Calculated properties

1. MoCu [#221]: PET-OMAD-S (machine-learned potential) energy relative to the Pmma structure 258.6 meV/atom
2. MoAg [#166]: WC (remark: doubtful: it includes the strain energy of another functional's geometry) energy relative to the Pmma structure 11.18 meV/atom
3. GeSe [#216]: DFT (LDA) energy relative to the Pmma structure 228.2 meV/atom
4. FeMn [#221]: MEAM (force field) energy relative to the Pmma structure 15.25 meV/atom
5. NbPt [#166]: vdW-DF-cx (remark: doubtful: it includes the strain energy of another functional's geometry) energy relative to the Pmma structure 300.3 meV/atom